First-principles data

r2SCAN+rVV10 shifted to the HSE06 gap run on Rb3UTe4 (P2/c) finished: refractive index in the long-wavelength limit = 2.51, ion-clamped dielectric constant = 6.30, n(589 nm) = 2.60, long-wavelength birefringence = 0.253, birefringence Δn at 589 nm = 0.325, direct optical absorption onset E_onset at 1 μm⁻¹ = 1.41 eV
r2SCAN shifted to the HSE06 gap run on NaLi2USe4 (I4/mmm) finished: refractive index in the long-wavelength limit = 2.66, ion-clamped dielectric constant = 7.05, n(589 nm) = 3.39, long-wavelength birefringence = 0.124, birefringence Δn at 589 nm = 0.522, direct optical absorption onset E_onset at 1 μm⁻¹ = 1.75 eV
r2SCAN shifted to the HSE06 gap run on BaGaThN3 (P21/m) finished: refractive index in the long-wavelength limit = 2.39, ion-clamped dielectric constant = 5.69, n(589 nm) = 2.52, long-wavelength birefringence = 0.158, birefringence Δn at 589 nm = 0.190, direct optical absorption onset E_onset at 1 μm⁻¹ = 2.88 eV
r2SCAN+rVV10 shifted to the HSE06 gap run on SmYS2I2 (Pmm2) finished: refractive index in the long-wavelength limit = 2.17, ion-clamped dielectric constant = 4.71, n(589 nm) = 2.28, long-wavelength birefringence = 0.093, birefringence Δn at 589 nm = 0.118, V-number = 14
r2SCAN+rVV10 shifted to the HSE06 gap run on NaAgSr2Cl6 (R3) finished: refractive index in the long-wavelength limit = 1.68, ion-clamped dielectric constant = 2.81, n(589 nm) = 1.70, long-wavelength birefringence = 0.010, birefringence Δn at 589 nm = 0.011, V-number = 46
r2SCAN+rVV10 shifted to the HSE06 gap run on RbTlBiBr6 (P312) finished: refractive index in the long-wavelength limit = 2.20, ion-clamped dielectric constant = 4.84, n(589 nm) = 2.27, long-wavelength birefringence = 0.104, birefringence Δn at 589 nm = 0.058, direct optical absorption onset E_onset at 1 μm⁻¹ = 0.87 eV
r2SCAN+rVV10 shifted to the HSE06 gap run on SeS2 (P1) finished: refractive index in the long-wavelength limit = 2.54, ion-clamped dielectric constant = 6.43, n(589 nm) = 3.00, long-wavelength birefringence = 0.460, birefringence Δn at 589 nm = 0.914, direct optical absorption onset E_onset at 1 μm⁻¹ = 2.19 eV
r2SCAN+rVV10 shifted to the HSE06 gap run on Rb2NdPuTe4 (P2/m) finished: refractive index in the long-wavelength limit = 2.40, ion-clamped dielectric constant = 5.77, n(589 nm) = 2.69, long-wavelength birefringence = 0.194, birefringence Δn at 589 nm = 0.370, direct optical absorption onset E_onset at 1 μm⁻¹ = 2.14 eV
r2SCAN shifted to the HSE06 gap run on LiLa2NpS6 (P21/c) finished: refractive index in the long-wavelength limit = 2.60, ion-clamped dielectric constant = 6.79, n(589 nm) = 2.95, long-wavelength birefringence = 0.081, birefringence Δn at 589 nm = 0.242, direct optical absorption onset E_onset at 1 μm⁻¹ = 1.86 eV
r2SCAN+U shifted to the HSE06 gap run on Fe11O12 (P-1) finished: refractive index in the long-wavelength limit = 2.31, ion-clamped dielectric constant = 5.34, n(589 nm) = 2.42, long-wavelength birefringence = 0.137, birefringence Δn at 589 nm = 0.542, direct optical absorption onset E_onset at 1 μm⁻¹ = 1.86 eV
r2SCAN+U shifted to the HSE06 gap run on TlNi(CO3)2 (R-3) finished: refractive index in the long-wavelength limit = 2.42, ion-clamped dielectric constant = 5.86, n(589 nm) = 2.20, long-wavelength birefringence = 0.838, birefringence Δn at 589 nm = 0.349, direct optical absorption onset E_onset at 1 μm⁻¹ = 1.11 eV
r2SCAN shifted to the HSE06 gap run on PtGaS (P21) finished: refractive index in the long-wavelength limit = 4.57, ion-clamped dielectric constant = 20.9, n(589 nm) = 3.91, long-wavelength birefringence = 0.454, birefringence Δn at 589 nm = 1.032, direct optical absorption onset E_onset at 1 μm⁻¹ = 0.72 eV
r2SCAN shifted to the HSE06 gap run on GeSiS4 (I-4) finished: refractive index in the long-wavelength limit = 2.30, ion-clamped dielectric constant = 5.27, n(589 nm) = 2.39, long-wavelength birefringence = 0.066, birefringence Δn at 589 nm = 0.064, V-number = 18
r2SCAN+U+rVV10 shifted to the HSE06 gap run on NiMnI4 (R-3m) finished: refractive index in the long-wavelength limit = 2.27, ion-clamped dielectric constant = 5.16, n(589 nm) = 2.42, long-wavelength birefringence = 0.077, birefringence Δn at 589 nm = 0.103, direct optical absorption onset E_onset at 1 μm⁻¹ = 2.62 eV
r2SCAN+rVV10 shifted to the HSE06 gap run on K2BaNpS4 (P2/m) finished: refractive index in the long-wavelength limit = 2.09, ion-clamped dielectric constant = 4.38, n(589 nm) = 2.20, long-wavelength birefringence = 0.174, birefringence Δn at 589 nm = 0.230, direct optical absorption onset E_onset at 1 μm⁻¹ = 2.56 eV
r2SCAN+U shifted to the HSE06 gap run on NiCr2V3(PO4)6 (P1) finished: refractive index in the long-wavelength limit = 1.90, ion-clamped dielectric constant = 3.61, n(589 nm) = 1.87, long-wavelength birefringence = 0.027, birefringence Δn at 589 nm = 0.318, direct optical absorption onset E_onset at 1 μm⁻¹ = 1.79 eV
r2SCAN+U+rVV10 shifted to the HSE06 gap run on C2H10Cr2N2O7 (C2/c) finished: refractive index in the long-wavelength limit = 1.92, ion-clamped dielectric constant = 3.68, n(589 nm) = 1.98, long-wavelength birefringence = 0.095, birefringence Δn at 589 nm = 0.104, V-number = 20
r2SCAN+rVV10 shifted to the HSE06 gap run on K4La3PuTe8 (R-3m) finished: refractive index in the long-wavelength limit = 2.36, ion-clamped dielectric constant = 5.59, n(589 nm) = 2.60, long-wavelength birefringence = 0.166, birefringence Δn at 589 nm = 0.341, direct optical absorption onset E_onset at 1 μm⁻¹ = 2.13 eV
r2SCAN+rVV10 shifted to the HSE06 gap run on CsRb3Au6S5 (P31m) finished: refractive index in the long-wavelength limit = 2.23, ion-clamped dielectric constant = 4.97, n(589 nm) = 2.35, long-wavelength birefringence = 0.137, birefringence Δn at 589 nm = 0.171, V-number = 13
r2SCAN+rVV10 shifted to the HSE06 gap run on Cs2NaPCl6 (Fm-3m) finished: refractive index in the long-wavelength limit = 1.94, ion-clamped dielectric constant = 3.77, n(589 nm) = 2.02, V-number = 15, direct optical absorption onset E_onset at 1 μm⁻¹ = 3.66 eV, computed absorption edge offset above Eg = 0.21 eV
r2SCAN+rVV10 shifted to the HSE06 gap run on CeHBr2 (R3m) finished: refractive index in the long-wavelength limit = 1.87, ion-clamped dielectric constant = 3.51, n(589 nm) = 1.90, long-wavelength birefringence = 0.062, birefringence Δn at 589 nm = 0.067, V-number = 46
r2SCAN shifted to the HSE06 gap run on double perovskite La2MgTiO6 finished: refractive index in the long-wavelength limit = 2.11, ion-clamped dielectric constant = 4.45, n(589 nm) = 2.16, long-wavelength birefringence = 0.026, birefringence Δn at 589 nm = 0.028, V-number = 33
r2SCAN shifted to the HSE06 gap run on ordered Hf0.5Zr0.5CoSb (Pm) finished: refractive index in the long-wavelength limit = 3.99, ion-clamped dielectric constant = 15.9, n(589 nm) = 5.24, long-wavelength birefringence = 0.000, birefringence Δn at 589 nm = 0.002, direct optical absorption onset E_onset at 1 μm⁻¹ = 2.23 eV
r2SCAN shifted to the HSE06 gap run on KSr2BiF8 (I4/mmm) finished: refractive index in the long-wavelength limit = 1.56, ion-clamped dielectric constant = 2.43, n(589 nm) = 1.57, long-wavelength birefringence = 0.006, birefringence Δn at 589 nm = 0.006, V-number = 57